First-principles data

orthorhombic Ga₃Al₂P₃As₂ (Imm2, No. 44) / DFT-PBE (remark: doubtful: it includes the strain energy of another functional's geometry) / formation energy per atom -0.4 eV per atom
β-quartz germanium(IV) oxide / revPBE (remark: doubtful: it includes the strain energy of another functional's geometry) / formation energy per atom -1.4 eV per atom [measured: GeO2 (phase not stated): formation enthalpy -551 kJ/mol (298 K)]
MnP (Pnma) / DFT (r2SCAN) (remark: doubtful: it includes the strain energy of another functional's geometry) / formation energy per atom -0.5 eV per atom [measured: formation enthalpy -27 kcal/mol (298 K)]
Ti3Nb3Al2C4 (P-3m1) / SevenNet-l3i5 (machine-learned potential) / formation energy per atom -0.7 eV per atom
Nb2W2MoS10 (Cm), sheet, 1 layer / rVV10 / formation energy per atom -0.9 eV per atom
orthorhombic Rb₂FCl (Pma2, No. 28) / PET-MAD-S 1.6 (machine-learned potential) / formation energy per atom -2.5 eV per atom
rhombohedral TiBiRu₂O₆ (R3, No. 146) / WC (remark: doubtful) / formation energy per atom -1.5 eV per atom
monoclinic LaLu₅Sc₂O₁₂ (Cm, No. 8) / DFT-PBEsol / formation energy per atom -3.6 eV per atom
VSn4S5Se5 (Cm) / PBE+D3(BJ) / formation energy per atom -0.5 eV per atom
tetragonal SrZrIn₆ (P4/mmm, No. 123) / MACE-MPA-0 (machine-learned potential) / formation energy per atom -0.3 eV per atom
SnBiSbTe4 (R3m) / r2SCAN+rVV10 (remark: doubtful: it includes the strain energy of another functional's geometry) / formation energy per atom -0.2 eV per atom
orthorhombic Al₃AsSb₂ (Imm2, No. 44) / DFT-PBEsol (remark: doubtful: it includes the strain energy of another functional's geometry) / formation energy per atom -0.2 eV per atom
rhombohedral Na₂BiSbO₆ (R3, No. 146) / MACE-MPA-0+D3(BJ) (machine-learned potential) / formation energy per atom -1.6 eV per atom
Ti2TaPd3SiGe2 (Pm) / DFT-PBEsol / formation energy per atom -0.7 eV per atom
monoclinic Sn₂Ge₂Te₃Se (Cm, No. 8) / DFT-PBEsol / formation energy per atom -0.2 eV per atom
trigonal SnGe₃ (P-3m1, No. 164) / PET-OMat-S (machine-learned potential) / formation energy per atom 0.0 eV per atom
orthorhombic RuGeO₄ (Cmmm, No. 65) / DFT-PBEsol / formation energy per atom -1.4 eV per atom
ZrTiSnSiO8 (I-4m2) / DFT-PBE / formation energy per atom -2.5 eV per atom
YFe2Si2 (I4/mmm) / DFT-PBE (remark: doubtful: it includes the strain energy of another functional's geometry) / formation energy per atom -0.7 eV per atom
trigonal NiCdSn₂ (P-3m1, No. 164) / vdW-DF2 / formation energy per atom 0.0 eV per atom
monoclinic Ta₅NbN₃ (Cm, No. 8) / DFT-PBE / formation energy per atom -0.9 eV per atom
triclinic Co₃RhAg₂Cu₂ (P1, No. 1) / MACE-MPA-0 (machine-learned potential) / formation energy per atom 0.3 eV per atom
hexagonal ZrSiC₂ (P6₃mc, No. 186) / DFT-PBE / formation energy per atom 0.0 eV per atom
trigonal HfTiVN₃ (P3m1, No. 156) / DFT (LDA) (remark: doubtful: it includes the strain energy of another functional's geometry) / formation energy per atom -2.1 eV per atom
trigonal HgZnSe₂ (P3m1, No. 156) / DFT (LDA) (remark: doubtful: it includes the strain energy of another functional's geometry) / formation energy per atom -0.4 eV per atom
hexagonal TaWTe₄ (P-6m2, No. 187) / DFT-PBEsol (remark: doubtful: it includes the strain energy of another functional's geometry) / formation energy per atom -0.2 eV per atom
KNaTaNbO6 (F-43m) / DFT-PBEsol / formation energy per atom -2.7 eV per atom
orthorhombic Sc₃AlN₄ (Pmmm, No. 47) / DFT-PBEsol / formation energy per atom -1.8 eV per atom
monoclinic WMoS₂Se₂ (Cm, No. 8), two-dimensional crystal, 1 layer / MS2 (remark: doubtful: it includes the strain energy of another functional's geometry) / formation energy per atom -0.7 eV per atom
triclinic Ga₄Te₃SSe₂ (P1, No. 1) / MACE-MPA-0 (machine-learned potential) / formation energy per atom -0.5 eV per atom
tetragonal Sc₃P₂ (P4/m, No. 83) / DFT (r2SCAN) (remark: doubtful: it includes the strain energy of another functional's geometry) / formation energy per atom -1.4 eV per atom
Sb6SSe2Te6 (Cm), sheet, 1 layer / r2SCAN+D3(BJ) (remark: doubtful: it includes the strain energy of another functional's geometry) / formation energy per atom -0.1 eV per atom